Calculated properties

| compound | symmetry | case | functional | remark | result |
|---|---|---|---|---|---|
| SiO2 on Si0.75Ge0.25(110) strained to Si | - | Si atom (bonded to 3 O at 1.60 to 1.64 Å and 1 Si at 2.42 Å; 1.2 Å from the defect's centre; 1.8 Å into the amorphous SiO2 from the interface) at an O vacancy (charge 0; 0.6 Å into the amorphous SiO2 from the interface) in a stack | r2SCAN ΔSCF on HSE06 geometries | atoms' shifts narrowly missed their lab check; one small model of the interface; the frozen core made Si's shifts 12% too large in test molecules | Si 2p chemical shift relative to the same atom in the absence of the defect -0.77 eV |
| orthorhombic Hf<sub>0.5</sub>Zr<sub>0.5</sub>O<sub>2</sub>(100) slab supported on non-crystalline SiO<sub>2</sub> | - | Si atom (bonded to 4 O at 1.58 to 1.69 Å; 3.2 Å from the defect's centre; 1.0 Å into the amorphous SiO2 from the interface) at an O vacancy with added Cl (charge +3; 0.5 Å into the amorphous SiO2 from the interface) in a stack | HSE06 ΔSCF | atoms' shifts narrowly missed their lab check; one small model of the interface; the alloy is an ordered stand-in; the frozen core made Si's shifts 12% too large in test molecules | E<sub>B</sub> − ⟨E<sub>B</sub>⟩ for Si 2p (average taken inside the amorphous SiO<sub>2</sub> without the defect) 1.12 eV |
| Si(001) with an overlayer of Si<sub>3</sub>N<sub>4</sub> | - | Si atom (bonded to 3 N at 1.72 to 1.86 Å and 1 Si at 2.46 Å; 3.5 Å from the defect's centre; 0.3 Å into the amorphous Si3N4 from the interface) at interstitial H (charge +1; 0.4 Å into the Si from the interface) in a stack | PBEsol ΔSCF on HSE06 geometries | atoms' shifts narrowly missed their lab check; one small model of the interface; the frozen core made Si's shifts 12% too large in test molecules | Si 2p chemical shift relative to the same atom in the absence of the defect 0.30 eV; initial-state contribution to the Si 2p core-level shift relative to the same atom without the defect 0.32 eV; final-state component of the Si 2p CLS vs. the same atom in the defect-free cell -0.02 eV |
| monoclinic HfO<sub>2</sub>(001) slab supported on non-crystalline SiO<sub>2</sub> | - | Si atom (bonded to 3 O at 1.62 to 1.66 Å and 1 Si at 2.36 Å; 1.6 Å from the defect's centre; 2.9 Å into the amorphous SiO2 from the interface) at an O vacancy (charge 0; 2.0 Å into the amorphous SiO2 from the interface) in a stack | HSE06 ΔSCF | atoms' shifts narrowly missed their lab check; one small model of the interface; the frozen core made Si's shifts 12% too large in test molecules | E<sub>B</sub> − ⟨E<sub>B</sub>⟩ for Si 2p (average taken inside the amorphous SiO<sub>2</sub> without the defect) -1.45 eV |
| SiO<sub>2</sub> over Si<sub>3</sub>N<sub>4</sub> | - | Si atom (bonded to 3 N at 1.75 to 1.79 Å and 1 Si at 2.42 Å; 1.5 Å from the defect's centre; 0.5 Å into the amorphous Si3N4 from the interface) at an O vacancy (charge -1; spin moment 1 μB; 0.3 Å into the amorphous Si3N4 from the interface) in a stack | r2SCAN ΔSCF on HSE06 geometries | atoms' shifts narrowly missed their lab check; one small model of the interface; the mean of any spin-split line; the carrier is trapped on other atoms nearby; the frozen core made Si's shifts 12% too large in test molecules | Si 2p chemical shift relative to the same atom in the absence of the defect -1.16 eV |
| SiO<sub>2</sub> on Si(001) with 1.5% biaxial tension | - | Si atom (bonded to 3 Si at 2.37 to 2.48 Å; 2.1 Å from the defect's centre; 8.6 Å into the Si from the interface) at a Si vacancy (charge +1; spin moment 1 μB; 7.6 Å into the Si from the interface) in a stack | PBEsol ΔSCF on HSE06 geometries | atoms' shifts narrowly missed their lab check; one small model of the interface; the mean of any spin-split line; the frozen core made Si's shifts 12% too large in test molecules | BE(Si 2p) − mean BE(Si 2p inside defect-free Si) 0.38 eV |
| SiO2 on the polar faces of 4H-SiC | - | Si atom (bonded to 4 O at 1.56 to 1.81 Å; 3.0 Å from the defect's centre; 4.8 Å into the amorphous SiO2 from the interface at the C face (000-1) of 4H-SiC) at an O vacancy (charge +2; 2.5 Å into the amorphous SiO2 from the interface at the C face (000-1) of 4H-SiC) in a stack | r2SCAN ΔSCF on HSE06 geometries | atoms' shifts narrowly missed their lab check; one small model of the interface; atoms move off their sites; the frozen core made Si's shifts 12% too large in test molecules; not converged with the cell's size | Si 2p chemical shift relative to the same atom in the absence of the defect 2.06 eV |
| β-Si<sub>3</sub>N<sub>4</sub> | P6<sub>3</sub>/m, No. 176 | nearest-neighbor Si<sub>N</sub>–Mg<sub>Si</sub> pair, charge +3, on the N site with 3 Si at 1.73 to 1.74 Å, atom: Si with 3 N at 1.71 to 1.76 Å, 1.7 Å from the defect | r2SCAN ΔSCF | such values missed their lab check; the frozen core may make Si's shifts 10 to 20% too large | change in silicon 2p binding energy from its perfect-crystal value 0.94 eV; Si 2p initial-state CLS vs. defect-free bulk 1.52 eV; final-state term of the Si 2p CLS (referenced to the defect-free bulk) -0.58 eV |